1. YScN2 (space group C2/m), neutral N vacancy (next to 2 Sc and 4 Y), 32-atom cell: DFT-PBE mean outward shift of the defect site's first shell of neighbours 0.081 Å, largest shift of a host atom 0.120 Å
2. CuPt-ordered In2SbAs (space group R3m), (11-20) surface, 4.5 Å film: DFT-PBE surface energy 0.30 J/m2